DFT results

* BaV3O8 in P21/m: r²SCAN+U maximum magnetic moment on an individual atom 0.68 μB, magnetic polarization J 0.00 T, energy gain of the FM state over the most stable alternative spin configuration -2 meV per magnetic atom
* Co3Pd7 in C2/m: r²SCAN maximum magnetic moment on an individual atom 2.30 μB, magnetic polarization J 0.71 T, unsigned degree of spin polarisation at EF 54 %, energy gain of the FM state over the most stable alternative spin configuration 33 meV per magnetic atom
* PuFeAl4 in Pmma: r²SCAN maximum magnetic moment on an individual atom 4.83 μB, magnetic polarization J 0.00 T, unsigned degree of spin polarisation at EF 0.00 %, energy gain of the FM state over the most stable alternative spin configuration -32 meV per magnetic atom
* Mn2ZnC in P63/mmc: r²SCAN maximum magnetic moment on an individual atom 2.56 μB, magnetic polarization J 0.00 T, unsigned degree of spin polarisation at EF 0.00 %, energy gain of the FM state over the most stable alternative spin configuration -4 meV per magnetic atom
* Ag8Bi7TiF32 in I4/mmm: r²SCAN0 (remark: the magnetic order is undecided) maximum magnetic moment on an individual atom 0.79 μB, magnetic polarization J 0.02 T
* PrMn2O5 in Pbam: HSE (remark: 4f moments left out) maximum magnetic moment on an individual atom 3.26 μB, magnetic polarization J 0.00 T, energy gain of the FM state over the most stable alternative spin configuration -11 meV per magnetic atom
* potassium tetraperoxochromate(V) in I-42m: r²SCAN+U (remark: the magnetic order is undecided) maximum magnetic moment on an individual atom 1.12 μB, magnetic polarization J 0.07 T, energy gain of the FM state over the most stable alternative spin configuration 0.0 meV per magnetic atom
* Fe4Ni3 in P-1: r²SCAN maximum magnetic moment on an individual atom 2.93 μB, magnetic polarization J 1.97 T, unsigned degree of spin polarisation at EF 60 %, energy gain of the FM state over the most stable alternative spin configuration 53 meV per magnetic atom